Simulation summary

With PET-MAD (a learned potential, grain ang: 16, relaxed ang: 12), we obtain for the Cu Σ19(331) GB with S substituting for Cu at the compressed site a grain boundary segregation energy per defect of -0.237 eV, a GB energy of 0.636 J m⁻² and an excess volume ΔV/A of 1.22 Å. Calculations on the Sb-doped a-Ti₀.₃₃(Si,Ge)0.67/Si₀.₅Ge₀.₅ interface (sample 1, dopant on Si site 13 of the film, next to 4 Ti, 1 Ge and 2 Si) with r²SCAN (VASP, relaxed) yield a segregation energy ΔE_seg vs. bulk of -1.11 eV, a ΔSBH for electrons of -0.0679 eV and a volume increase due to the dopant of 19.1 Å³. With the mean of r²SCAN and BEEF-vdW, we obtain for O/Pd(111) at +2% strain an O adsorption energy at 1/4 ML coverage of -1.49 eV, an incremental adsorption energy of O from 1/4 to 1/2 ML coverage of -0.794 eV, a differential adsorption energy of oxygen on going from 1/2 to 1 monolayer of 0.379 eV, an adsorption-induced work-function shift ΔΦ at θ = 1/4 ML of 0.56 eV, an ω⊥ of adsorbed O at θ = 1/4 ML of 429 1/cm and an energy change ΔE for reversing the order of the top two layers beneath an oxygen adlayer of 0.00 eV atom⁻¹. With DFT (r2SCAN), we obtain for Si-site Al at the junction of amorphous Ti₀.₅₀(Si,Ge)0.50 with Si₀.₅Ge₀.₅ (sample no. 2, layer 5, site no. 1, local environment: 2 Ge, 2 Si) a volume increase due to the dopant of 1.28 Å³, an energy change remaining after removal of the dopant of 0.00068 eV and an absolute residual ΔV after dopant removal of 0.13 Å³. With PET-MAD (a learned potential), we obtain for the O-doped Ru (101̄5) GB (model 2, dopants at interstitial site 2 and at both the open and tight substitutional sites) a grain boundary segregation energy per defect of -1.52 eV, a GB energy of -0.478 J m⁻² and an excess volume ΔV/A of 1.24 Å. Calculations on Ga for Si in the film (site 5, with 6 Ti and 3 Si as neighbours) at a contact of amorphous Ti0.50Si0.50 on Si, sample 2 with HSE06+SOC yield a segregation energy ΔE_seg vs. bulk of -0.649 eV and a ΔSBH for electrons of 0.00729 eV. Calculations on chemisorbed oxygen on Cd(0001) with PET-MAD (a learned potential) yield an O adsorption energy at 1/4 ML coverage of -2.07 eV, an incremental adsorption energy of O from 1/4 to 1/2 ML coverage of -2.03 eV, a differential adsorption energy of oxygen on going from 1/2 to 1 monolayer of 0.358 eV and an ω⊥ of adsorbed O at θ = 1/4 ML of 305 1/cm. Calculations on C hopping along Si¹⁺-O-Si³⁺ at a Si(110)/SiO2 interface, model C (across 29: Si-O-Si 144°) at +3.2% strain with PET-MAD (a learned potential) yield a formation energy referenced to the atom in crystalline Si of 2.75 eV and a total-energy change for the migration step of 0.557 eV.